DFT results

* unsupported (1̄01) nanosheet comprising 8 cationic layers of m-HfO₂ (P21/c), 1 O replaced by NH on each surface per 35 Å² cell: r2SCAN on r2SCAN+rVV10 geometries (remark: not checked against measurements; sensitive to the arrangement of H) size of the vacuum-level shift from one face to the other 0.00 eV
* unsupported (001) nanosheet comprising 4 cationic layers of m-Hf₀.₅Zr₀.₅O₂ (P21/c), alternating Hf and Zr planes, 2 H₂O adsorbed per 27 Å² cell on each surface: PBEsol on r2SCAN+rVV10 geometries (remark: not checked against measurements; sensitive to the arrangement of H) size of the vacuum-level shift from one face to the other 0.17 eV
* substrate-free film of 10 cation layers cut parallel to (112̄0) from a wurtzite-type GaN crystal (P63mc), after adsorption of 3 H₂O per 29 Å² on each of the two surfaces: r2SCAN on r2SCAN+rVV10 geometries (remark: not checked against measurements; some molecules are loosely bound and turn easily; sensitive to the arrangement of H) size of the vacuum-level shift from one face to the other 0.10 eV
* vacuum-separated ZrO₂ (010) slab containing 6 cation planes and constructed from the antipolar orthorhombic structure (space group Pbca), Miller indices referred to a 10.1 × 5.3 × 5.1 Å cell, NH substituted for O, 2 per 51 Å² surface cell on each side: PBEsol on r2SCAN+rVV10 geometries (remark: not checked against measurements; sensitive to the arrangement of H) size of the vacuum-level shift from one face to the other 0.00 eV